According to DFT (PBEsol), Sc4InAl (space group P-6m2) (+4.5% shear strain between [0001] and [1-100]) (remark: without LO-TO splitting) has a highest phonon wavenumber at q = 0 (without LO–TO splitting) of 286 cm⁻¹. According to r2SCAN meta-GGA, PtPd4Bi (space group C2/m) has a cell parameter a of 4.946 Å, a unit cell dimension b of 8.579 Å, a c-axis lattice parameter of 4.905 Å, a mass density of 13.96 g/cm3, an average nearest-neighbor distance ⟨dNN⟩ of 2.827 Å and a mean interatomic distance between platinum and its 12 nearest neighbouring atoms of 2.852 Å. At the HSE06 hybrid DFT level, Cu₂SiY (space group P6₃/mmc, hexagonal) shows a calculated band gap of 0.00 eV. At the r²SCAN+SOC level, Rb4SnP2 (space group R-3m) shows an electronic DOS in a window of about ±0.2 eV centered on the Fermi energy of 1.142 states/eV per atom. According to r²SCANh, Ag₃Br₄Cu (space group P4̄3m, cubic) has a calculated band gap of 1.71 eV. According to DFT (PBEsol), LiK2Rb2F5 (space group C2/m) (remark: doubtful) has a direction-averaged hole mass mh (harmonic mean) of 5.423 m_e. At the DFT (PBEsol) level, SScTe₃Tl₂Y (space group Pm, monoclinic) shows a B0 of 36 GPa. According to PBEsol+SOC, CoFe₂ (space group Fd3̄m, cubic) has a magnetization M of 1.77 μB per atom.